DFT results

According to GGA-PBEsol, Mg2SnGeO6 (R3, No. 146) has a computed widest gap near the Fermi level of 2.310 eV and a computed gap between filled and empty levels of 2.310 eV.

At the HSE06@PBE level, neutral V_O (next to 3 Sn) in ordered Sn0.5Ge0.5O2 (Pmn21, No. 31) (24-atom cell) shows a computed widest gap near the Fermi level of 1.271 eV and a computed gap between filled and empty levels of 1.271 eV.

At the HSEsol level, baddeleyite-type TiO2 (P21/c) shows a computed widest gap near the Fermi level of 3.722 eV and a computed gap between filled and empty levels of 3.722 eV. Experiment gives TiO2 (phase not stated) a band gap of 3.0 eV (bulk).

According to WC, neutral V_K in KPt2Se3 (R-3m, No. 166) (24-atom cell) has a computed widest gap near the Fermi level of 0.842 eV and a computed gap between filled and empty levels of 0.000 eV.

According to HSE03, neutral Al_As (site 3 of 7) in Ga4Al3As7 (Cm, No. 8) (42-atom cell) has a computed widest gap near the Fermi level of 0.735 eV, a computed gap between filled and empty levels of 0.000 eV and a largest spin moment on one atom of 0.130 μB.

According to r²SCAN+D4, CdZn3SeSTe2 (Cm, No. 8) has a computed widest gap near the Fermi level of 1.231 eV and a computed gap between filled and empty levels of 1.231 eV.

According to PBE+D3(BJ), neutral V_Ge (next to 1 Ge and 3 Sn) in SnGeSi (P3m1, No. 156) (36-atom cell) has a computed widest gap near the Fermi level of 0.205 eV and a computed gap between filled and empty levels of 0.000 eV.

According to HSE06, neutral Cu_i in wurtzite MgSe (P63mc, No. 186) (36-atom cell) has a computed widest gap near the Fermi level of 2.581 eV, a computed gap between filled and empty levels of 0.334 eV and a largest spin moment on one atom of 0.132 μB. Measurements on undoped MgSe (zinc blende, F-43m) find a band gap of 4.05 eV (300 K).

According to PBE0@PBE, Ge_B in calcite-type AlBO3 (R-3c, No. 167) (1 in 8) has a computed widest gap near the Fermi level of 4.193 eV, a computed gap between filled and empty levels of 2.499 eV, a net spin moment of the cell of 1 μB and a largest spin moment on one atom of 0.264 μB.

At the GGA-PBE level, In2AlPAs2 (P3m1) shows a computed widest gap near the Fermi level of 0.331 eV and a computed gap between filled and empty levels of 0.331 eV.

At the HSE06@PBE level, Mo_W in Na2SnWO6 (R-3, No. 148) (1 in 4) shows a computed widest gap near the Fermi level of 4.357 eV and a computed gap between filled and empty levels of 4.357 eV.

According to GGA-PBEsol, Ga5AlP3As3 (P1, No. 1) has a computed widest gap near the Fermi level of 1.035 eV and a computed gap between filled and empty levels of 1.035 eV.